DFT results

DFT (r2SCAN) run on Li2WO4 (space group R-3), at 600 K finished: lattice thermal conductivity κL in the a direction = 1.6 W/mK, lattice thermal conductivity along the b axis = 1.6 W/mK, lattice part of the thermal conductivity along c = 2.1 W/mK
DFT (r2SCAN) run on Er₃LaS₆ (space group P2₁/m), at a temperature of 300 K finished: phonon thermal conductivity = 3.5 W/mK, κ_lat without phonon-isotope scattering = 3.5 W/mK, phonon thermal conductivity for a grain size of 100 nm = 2.3 W/mK, lattice thermal diffusivity (D_lat) = 2.1 mm²/s, isochoric heat capacity Cv = 1.64 MJ/(m³ K), anharmonic phonon linewidth as a percentage of phonon frequency (weighted by heat capacity) = 1.7
DFT (r2SCAN) run on PbTi2O6 (space group C2/m), at 600 K finished: phonon thermal conductivity = 3.2 W/mK, κ_lat without phonon-isotope scattering = 3.2 W/mK, phonon thermal conductivity for a grain size of 100 nm = 2.7 W/mK, lattice thermal diffusivity (D_lat) = 1.0 mm²/s, isochoric heat capacity Cv = 3.18 MJ/(m³ K), anharmonic phonon linewidth as a percentage of phonon frequency (weighted by heat capacity) = 6.8
DFT (r2SCAN) run on Ru₂Ba₃O₉ (space group R-3c), at a temperature of 300 K finished: phonon thermal conductivity = 1.8 W/mK, κ_lat without phonon-isotope scattering = 1.8 W/mK, phonon thermal conductivity for a grain size of 100 nm = 1.4 W/mK, lattice thermal diffusivity (D_lat) = 0.78 mm²/s, isochoric heat capacity Cv = 2.36 MJ/(m³ K), anharmonic phonon linewidth as a percentage of phonon frequency (weighted by heat capacity) = 3.2